Calculated properties

At the G0W0@ωB97X-D3(BJ)//ωB97X-D3(BJ) level, gaseous Cr(CO)4(SMe2) (name: tetracarbonyl(dimethyl sulfide)chromium) (remark: not checked against measurements) shows a BE of occupied level 7 (levels counted from the highest, degeneracies grouped) of 13.6 eV, a BE of occupied level 8 (levels counted from the highest, degeneracies grouped) of 13.8 eV, a BE of occupied level 9 (levels counted from the highest, degeneracies grouped) of 14.6 eV, a BE of occupied level 10 (levels counted from the highest, degeneracies grouped) of 15.0 eV, a BE of occupied level 11 (levels counted from the highest, degeneracies grouped) of 15.0 eV and a BE of occupied level 12 (levels counted from the highest, degeneracies grouped) of 15.4 eV.